First-principles data

diamond cubic elemental silicon [Fd-3m, cubic], complex formed by a substitutional B atom and a substitutional Pt atom, charge 0, spin 1/2, about C3v symmetry, nucleus: Si with 4 Si at 2.35 to 2.38 Å, 7.83 Å from the atom with the most spin, mean of 3 alike; DD-PBE0 on HSE06 geometries; spin-up minus spin-down electron count in the atom's Voronoi cell 0.010 electrons